Within LAK on r2SCAN geometries, an O atom (neighbours Ga at 1.84 Å (which has 4 O), Ga at 1.86 Å (4 O), Ga at 1.94 Å (3 O); 3.18 Å from the defect) at an O vacancy (charge 0; the missing O was bonded to 2 Ga and 1 Zn; nearest metals Zn at 1.6 Å, Ga at 1.6 Å, Ga at 2.7 Å, Zn at 3.7 Å and Ga at 3.7 Å) in a-Ga-Zn-O (cation ratio Ga:Zn = 1:1) (remark: such values missed their lab check; a learned potential made the glass) is found to have a ¹⁷O quadrupolar coupling constant C_Q of 4.68 MHz and a ηQ of 0.37.
Within DD-PBE0 on r2SCAN geometries, an extra Cd atom in amorphous Al2O3 (charge +2, Fermi level at mid-gap, mean over cells' lowest sites) (remark: not checked against measurements; a learned potential made the glass) is found to have an E_sol (ref. free Cd atom) of -0.53 eV.
Within LAK on r2SCAN geometries, an In atom (bonded to 5 O at 2.07 to 2.25 Å) in amorphous In-Ga-Zn oxide (In:Ga:Zn = 4:2:3) (defect-free, quenched sample 4) (remark: such values missed their lab check, which had only other elements; a learned potential made the glass; the sign means little, as η is near 1) is found to have a ¹¹⁵In quadrupole coupling C_Q (eQV_zz/h) of -103 MHz.
Within rev-vdW-DF2, Sc(Me-amd) adsorbed on Sc/Si-terminated ScSi(010) (axes c < a < b) (Me-amd: N,N'-dimethylacetamidinate) (remark: the program warned about an electronic state) is found to have a total net Bader charge summed over the adsorbate atoms of -0.48 e, a ΔΦ_ads at an area of 1.16 nm² per adsorbate of 0.03 eV and a highest unscaled harmonic adsorbate frequency ω_max of 3036 1/cm.